Simulation summary

Q: What does optB88-vdW//r²SCAN+rVV10 give for the reaction N-H* + Ru(tmm)(CO)3 → N-Ru(CO)3(tmm·H)* (Ru(tmm)(CO)3 = tricarbonyl(trimethylenemethane)ruthenium) at a full inhibitor layer of butylamine (bound by BuNH2 → C4H11N*; 1.7 per nm²) on a-Si3N4 with 4.3 NH2/nm² and 4.3 NH/nm² (supercell area of 1.16 nm²) (remark: not checked against measurements; its edge-sharing tetrahedra may be unusually reactive; one patch of a glass that a learned potential made; other bonds change too; the slab has a lower form)?
A: The reaction energy (from the separated reactants to the adsorbed products) is -0.98 eV.

Task: estimate the rev-vdW-DF2 on r²SCAN+rVV10 geometries result for the reaction Si-OH + H2 → Si-H + H2O of one molecule with one Si-OH bond in a-SiO2 with OH:Si = 1:6 (Si36O75H6 cell) (for cleavage of one 1.6 Å bond chosen for its low final-state energy, with attack on Si bound to 4 O and the leaving-group O joining 1 H and 1 Si at 118°) (remark: the same calculation in r2SCAN+rVV10 missed its lab check on reaction energies; the glass is a bond-switching model).
Answer: reaction energy (from the free gas and the empty glass, with the by-product removed to the gas, negative if favourable) 0.87 eV

Task: estimate the optB88-vdW//r²SCAN+rVV10 result for the reaction [C4H7O]* + Hf(MeCp)2Me(OMe) → Me* + [C4H7O]Hf(MeCp)2(OMe)* (Hf(MeCp)2Me(OMe) = methoxo(methyl)bis(methylcyclopentadienyl)hafnium) at a full inhibitor layer of butanal (bound by butanal → C4H7O* + ½ H2; 3.8 per nm²) on clean Ru(0001) (supercell area of 1.57 nm²) (remark: not checked against measurements; a product has no bond to the surface, and might desorb).
Answer: reaction energy (from the separated reactants to the adsorbed products) -1.28 eV

Task: estimate the rev-vdW-DF2 on r²SCAN+rVV10 geometries result for the reaction Zn-O + HF → Zn-F + H-O of one molecule with one Zn-O bond in InGaZnO4 in non-crystalline form (at one 1.99 Å bond picked for a low product, with the attacked Zn bonded to 4 O, and the leaving O to 1 Ga, 1 Zn and 1 In at angles of 100° and 116° to the bond) (remark: the same calculation in r2SCAN+rVV10 missed its lab check on reaction energies; a learned potential made the glass; other bonds change too; the search is unsure in glasses with a metal; the molecule falls apart with no barrier; includes a lasting rearrangement of the glass).
Answer: reaction energy (from the free gas and the empty glass, negative if favourable) -1.04 eV